| Crystal | Space group | System | Functional | Remark | Result |
|---|---|---|---|---|---|
| LaCu2Ga2 | P4/nmm | - | AM05+U+SOC | - | density of states within about 0.2 eV of the Fermi level 0.672 states/eV per atom |
| YZnAl | P63/mmc | -3.6% biaxial strain in the (0001) plane | DFT (LDA) | doubtful: the average over energy may be far from the value at the Fermi level itself, and can even change the other way | density of states within about 0.2 eV of the Fermi level 0.620 states/eV per atom |
| Hf6Ga2B | P4/mmm | - | DFT-PBEsol | - | density of states within about 0.2 eV of the Fermi level 0.656 states/eV per atom |
| Sc4CoCu2Ga | R-3m | - | DFT-PBEsol | - | density of states within about 0.2 eV of the Fermi level 0.623 states/eV per atom |
| Mg2Pt2ZnIn | P-4m2 | - | rMGGAC | - | density of states within about 0.2 eV of the Fermi level 0.427 states/eV per atom |
| Hf7Te | Fm-3m | - | MS2 | - | density of states within about 0.2 eV of the Fermi level 1.180 states/eV per atom |
| Ti2IrGa3 | R-3m | - | DFT (r2SCAN) | - | density of states within about 0.2 eV of the Fermi level 0.603 states/eV per atom |
| Ni5PdIn2 | I4/mmm | - | hybrid DFT (HSE06) | - | density of states within about 0.2 eV of the Fermi level 0.351 states/eV per atom; spin polarisation near the Fermi level -17.60 %; largest spin moment on one atom 0.683 μB |
| Ba2MnTaO6 | Fm-3m | - | DFT-PBEsol | - | density of states within about 0.2 eV of the Fermi level 0.179 states/eV per atom; spin polarisation near the Fermi level 96.23 %; largest spin moment on one atom 3.589 μB |
| RhPdP | P4/nmm | on the lattice of RhPdAs | r2SCAN+rVV10 | - | density of states within about 0.2 eV of the Fermi level 0.181 states/eV per atom |
| TaCoNi2Al4 | P4/mmm | - | DFT (LDA) | - | density of states within about 0.2 eV of the Fermi level 0.485 states/eV per atom; spin polarisation near the Fermi level -0.58 %; largest spin moment on one atom 0.634 μB |
| Sc2RuIr | Fm-3m | - | hybrid DFT (HSE06) | - | density of states within about 0.2 eV of the Fermi level 0.398 states/eV per atom; mean Fermi velocity 8.608 10⁵ m/s; shear modulus (Hill average) 86.23 GPa; Young's modulus (Hill average) 221.3 GPa; elastic constant C11 309.0 GPa; elastic constant C12 100.7 GPa |
| Co3Zn2Sn | P-3m1 | - | rMS-RPBEl | - | density of states within about 0.2 eV of the Fermi level 0.394 states/eV per atom |
| AuCo4NiSn2 | Amm2 | - | DFT-PBEsol | - | density of states within about 0.2 eV of the Fermi level 0.975 states/eV per atom; spin polarisation near the Fermi level -45.76 %; largest spin moment on one atom 0.849 μB |
| Mg2RuAl | P63/mmc | - | DFT-PBEsol | - | density of states within about 0.2 eV of the Fermi level 0.490 states/eV per atom |
| Ga3Al2P4Bi | R3m | - | hybrid DFT (HSE06) | - | density of states within about 0.2 eV of the Fermi level 0.052 states/eV per atom |
| AgPt3Cu2Al3 | Pmm2 | - | vdW-DF | - | density of states within about 0.2 eV of the Fermi level 0.408 states/eV per atom |
| Au5Ag4Bi | P3m1 | - | HISS | - | density of states within about 0.2 eV of the Fermi level 0.221 states/eV per atom |
| calcium nickel nitride | P4/mmm | ε_[001] = +0.8%, uniaxial | mTASK | - | density of states within about 0.2 eV of the Fermi level 0.453 states/eV per atom; mean Fermi velocity 5.112 10⁵ m/s |
| TaWMoS6 | Cm | - | rev-vdW-DF2 | - | density of states within about 0.2 eV of the Fermi level 0.330 states/eV per atom |
| Ti4Mo3 | C2/m | - | DFT (r2SCAN) | - | density of states within about 0.2 eV of the Fermi level 1.226 states/eV per atom |
| Cu2NiSn | P4/mmm | ε_[110] = -4.5%, uniaxial | r2SCAN+rVV10 | - | density of states within about 0.2 eV of the Fermi level 0.387 states/eV per atom; mean Fermi velocity 7.832 10⁵ m/s; energy relative to the unstrained cell 19.50 meV/atom; uniaxial stress, positive in tension -11.74 GPa |
| FeCo3Ni4 | Immm | -0.8% (100) biaxial strain | DFT (r2SCAN) | - | density of states within about 0.2 eV of the Fermi level 0.783 states/eV per atom; spin polarisation near the Fermi level -65.82 %; largest spin moment on one atom 2.926 μB; energy relative to the unstrained cell 1.078 meV/atom; mean in-plane stress, positive in tension -1.936 GPa |
| Al2Te5 | C2/m | at the lattice parameters of Tl2Te5 | DFT-PBEsol | - | density of states within about 0.2 eV of the Fermi level 0.512 states/eV per atom |